Simulation summary

orthorhombic CaZnCo₂F₈ (Cmmm) / r2SCAN+U / Ca RMS displacement per axis at 298 K 0.102 Å / Zn RMS displacement per axis at 298 K 0.090 Å / Co RMS displacement per axis at 298 K 0.087 Å / F RMS displacement per axis at 298 K 0.124 Å
orthorhombic Ca₂MgSe₃ (Immm) / DFT-r2SCAN / Ca RMS displacement per axis at 298 K 0.096 Å / Mg RMS displacement per axis at 298 K 0.138 Å / Se RMS displacement per axis at 298 K 0.094 Å
columbite-type NiNb₂O₆ / r2SCAN+U / Ni RMS displacement per axis at 298 K 0.068 Å / Nb RMS displacement per axis at 298 K 0.060 Å / O RMS displacement per axis at 298 K 0.075 Å
rhombohedral Sr₂NCl (R3̄m) / DFT-r2SCAN / Sr RMS displacement per axis at 298 K 0.089 Å / N RMS displacement per axis at 298 K 0.096 Å / Cl RMS displacement per axis at 298 K 0.113 Å
cubic FrOs₂O₆ (Fd3̄m) / DFT-r2SCAN / Fr RMS displacement per axis at 298 K 0.126 Å / Os RMS displacement per axis at 298 K 0.054 Å / O RMS displacement per axis at 298 K 0.086 Å
monoclinic NiSnSbO₆ (C2/c) / r2SCAN+U / Ni RMS displacement per axis at 298 K 0.091 Å / Sn RMS displacement per axis at 298 K 0.067 Å / Sb RMS displacement per axis at 298 K 0.062 Å / O RMS displacement per axis at 298 K 0.079 Å
cubic Ca₆SnO₈ (Fm3̄m) / DFT-r2SCAN / Ca RMS displacement per axis at 298 K 0.075 Å / Sn RMS displacement per axis at 298 K 0.058 Å / O RMS displacement per axis at 298 K 0.076 Å
monoclinic MgMnSi₂O₆ (C2/c) / r2SCAN+U / Mg RMS displacement per axis at 298 K 0.089 Å / Mn RMS displacement per axis at 298 K 0.078 Å / Si RMS displacement per axis at 298 K 0.069 Å / O RMS displacement per axis at 298 K 0.090 Å
trigonal BaMg₂Sb₂ (P3̄m1) / r2SCAN+rVV10 / Ba RMS displacement per axis at 298 K 0.104 Å / Mg RMS displacement per axis at 298 K 0.111 Å / Sb RMS displacement per axis at 298 K 0.096 Å
orthorhombic Ba₃GeO (Pnma) / r2SCAN+rVV10 / Ba RMS displacement per axis at 298 K 0.126 Å / Ge RMS displacement per axis at 298 K 0.127 Å / O RMS displacement per axis at 298 K 0.114 Å
Mg2CoIr5B2 (P4/mbm) / DFT-r2SCAN / Mg RMS displacement per axis at 298 K 0.083 Å / Co RMS displacement per axis at 298 K 0.062 Å / Ir RMS displacement per axis at 298 K 0.060 Å / B RMS displacement per axis at 298 K 0.072 Å
cubic HfGe (Fm3̄m) / DFT-r2SCAN / Hf RMS displacement per axis at 298 K 0.071 Å / Ge RMS displacement per axis at 298 K 0.069 Å
hexagonal Na₆CoS₄ (P6₃mc) / DFT-r2SCAN / Na RMS displacement per axis at 298 K 0.145 Å / Co RMS displacement per axis at 298 K 0.106 Å / S RMS displacement per axis at 298 K 0.117 Å
Pd2Zn (Pnma) / DFT-r2SCAN / Pd RMS displacement per axis at 298 K 0.080 Å / Zn RMS displacement per axis at 298 K 0.088 Å
trigonal Cs₂NbF₆ (P3̄m1) / DFT-r2SCAN / Cs RMS displacement per axis at 298 K 0.143 Å / Nb RMS displacement per axis at 298 K 0.119 Å / F RMS displacement per axis at 298 K 0.171 Å
tetragonal TlPrMo₂O₈ (P4/nnc) / DFT-r2SCAN / Tl RMS displacement per axis at 298 K 0.171 Å / Pr RMS displacement per axis at 298 K 0.081 Å / Mo RMS displacement per axis at 298 K 0.086 Å / O RMS displacement per axis at 298 K 0.115 Å
rhombohedral Ba₇Pd(BO₃)₆ (R3̄) / DFT-r2SCAN / Ba RMS displacement per axis at 298 K 0.099 Å / Pd RMS displacement per axis at 298 K 0.070 Å / B RMS displacement per axis at 298 K 0.089 Å / O RMS displacement per axis at 298 K 0.105 Å
monoclinic Sr₂SiO₄ / DFT-r2SCAN / Sr RMS displacement per axis at 298 K 0.086 Å / Si RMS displacement per axis at 298 K 0.068 Å / O RMS displacement per axis at 298 K 0.100 Å
alpha-VO(TeO3) (P21/c) / r2SCAN+U / V RMS displacement per axis at 298 K 0.072 Å / Te RMS displacement per axis at 298 K 0.073 Å / O RMS displacement per axis at 298 K 0.091 Å
Mg6Sn2Ge (Immm) / DFT-r2SCAN / Mg RMS displacement per axis at 298 K 0.110 Å / Sn RMS displacement per axis at 298 K 0.093 Å / Ge RMS displacement per axis at 298 K 0.093 Å
rhombohedral MgSc₂SnO₆ (R3) / DFT-r2SCAN / Mg RMS displacement per axis at 298 K 0.073 Å / Sc RMS displacement per axis at 298 K 0.064 Å / Sn RMS displacement per axis at 298 K 0.057 Å / O RMS displacement per axis at 298 K 0.072 Å
rhombohedral HoOF / DFT-r2SCAN / Ho RMS displacement per axis at 298 K 0.061 Å / O RMS displacement per axis at 298 K 0.072 Å / F RMS displacement per axis at 298 K 0.086 Å
monoclinic Na₃GaS₃ (P2₁/c) / DFT-r2SCAN / Na RMS displacement per axis at 298 K 0.166 Å / Ga RMS displacement per axis at 298 K 0.120 Å / S RMS displacement per axis at 298 K 0.145 Å
orthorhombic CsVOF₃ (Pbam) / r2SCAN+U / Cs RMS displacement per axis at 298 K 0.144 Å / V RMS displacement per axis at 298 K 0.099 Å / O RMS displacement per axis at 298 K 0.155 Å / F RMS displacement per axis at 298 K 0.139 Å